First-principles data

Formula	Space group	Case	Functional	Remark	Mean outward relaxation of the nearest neighbours around the defect [Å]	Maximum host-atom displacement Δr_max [Å]
Ba2PdSn3	Fmmm	neutral Pd vacancy, 24-atom cell	r2SCAN	-	-0.007	0.041
Fe14CoSi	Cmmm	V_{Fe} (q = 0) center (site 3 of 6), 32 atoms per supercell	r2SCAN	-	-0.097	0.113
Nb3VRu4	P4/mmm	v_{V} (q = 0) center, 32 atoms per supercell	r2SCAN	-	-0.007	0.324
La4MnOS6	P63mc	V_{S} (q = 0) center (3-fold site), 24 atoms per supercell	r2SCAN	not the ground state	0.007	0.132
Zn8S4Se3Te	Pmm2	neutral Se-on-S antisite (site 2 of 2), 32-atom cell	HSE06	-	0.086	0.099
InGa3As4	P3m1	V_{In} (q = 0) center, 32 atoms per supercell	r2SCAN	-	-0.331	0.381
Ge2SSe	Cm	S_{Se} (q = 0) center (site 2 of 4), 48 atoms per supercell	PBEsol	-	-0.049	0.086
Mg3Y3Rh2Zn	P31m	V_{Mg} (q = 0) center, 27 atoms per supercell	r2SCAN	-	-0.261	2.626